Relaxed structures from a DFT study of a free-standing (010) film of 6 cation layers cut from monoclinic (P21/c) Hf0.5Zr0.5O2; Hf and Zr in alternate planes, at +3% biaxial strain, bare

They can include metastable forms, forms that only their symmetry keeps from distorting, and reference structures, such as a clean host or a free molecule. Many lattices were held, and may come from another functional. Learned potentials proposed many of the starting structures, and made any amorphous part.

A film (6 Hf, 24 O and 6 Zr atoms), relaxed in r2SCAN+rVV10:
36
Lattice="5.2605 0 0 0.8671 5.3568 0 0 0 28.4" pbc="T T F"
O 5.659 2.61 6.986
O 3.486 5.312 7.003
Zr 1.524 1.305 7.975
Hf 4.572 3.952 8.034
O 3.034 2.639 8.763
O 0.865 5.29 8.757
O 5.667 2.733 9.552
O 3.566 5.247 9.559
Hf 1.91 4.027 10.32
Zr 4.157 1.235 10.36
O 0.641 0.549 11.247
O 3.251 2.816 11.435
O 3.306 0.281 12.022
O 0.85 3.436 11.987
Zr 1.744 1.627 12.733
Hf 4.477 3.913 13.152
O 5.23 1.946 13.796
O 2.806 2.89 14.098
O 2.376 0.182 14.319
O 5.686 4.601 14.593
Zr 4.042 1.234 15.258
Hf 2.182 4.293 15.672
O 0.45 0.754 16.386
O 3.703 2.941 16.423
O 2.822 0.102 16.98
O 1.036 3.26 17.131
Zr 1.475 1.369 18.058
Hf 4.579 3.926 18.07
O 5.242 0.045 18.843
O 3.102 2.632 18.87
O 5.678 2.67 19.641
O 3.485 5.286 19.65
Zr 4.137 1.285 20.434
Hf 1.964 3.989 20.373
O 3.019 2.647 21.414
O 0.869 5.301 21.413

A film (6 Hf, 24 O and 6 Zr atoms), relaxed in r2SCAN+rVV10:
36
Lattice="5.2605 0 0 0.8671 5.3568 0 0 0 28.6" pbc="T T F"
O 5.609 2.518 7.023
O 3.437 5.22 7.043
Zr 1.473 1.216 8.012
Hf 4.522 3.86 8.072
O 2.984 2.548 8.796
O 6.08 5.195 8.795
O 5.619 2.636 9.588
O 3.524 5.152 9.604
Zr 4.114 1.141 10.401
Hf 1.862 3.93 10.357
O 0.595 0.45 11.288
O 3.215 2.731 11.462
O 0.804 3.332 12.026
O 3.262 0.2 12.075
Zr 1.686 1.529 12.789
Hf 4.405 3.803 13.161
O 5.18 1.833 13.844
O 2.795 2.813 14.113
O 2.276 0.056 14.361
O 5.584 4.45 14.662
Zr 3.97 1.058 15.279
Hf 2.07 4.146 15.739
O 0.377 0.671 16.442
O 2.968 2.341 16.528
O 3.574 5.13 17.023
O 0.738 3.276 17.194
Zr 1.623 1.518 17.936
Hf 4.71 4.202 18.437
O 0.083 0.206 18.984
O 3.175 2.917 19.013
O 2.723 0.212 19.775
O 0.525 2.897 19.855
Hf 2.071 4.216 20.528
Zr 4.259 1.55 20.589
O 0.095 0.184 21.556
O 3.163 2.91 21.577
